Formula, Case, Theory, Remark, "Carbon 1s core-electron binding energy shift (ΔCEBE) from C bonded to 2 H, C and Al in an isolated Al(C₂H₅)₃ molecule [eV]", "Initial-state part of the C 1s shift (relative to C bonded to 2 H, C and Al in gaseous AlEt3) [eV]", "Final-state (screening) part of the C 1s shift (relative to C bonded to 2 H, C and Al in gaseous AlEt3) [eV]"
"SiO2(101) (α-cristobalite, single SiOH: 4.9 nm⁻²)", "C atom (bonded to 2 H, C and Al; one of 3 alike) of intact adsorbed AlEt3, coverage 0.61 per nm²", r2SCAN ΔSCF on r2SCAN+rVV10 geometries, not checked against measurements, -0.90, -0.38, -0.52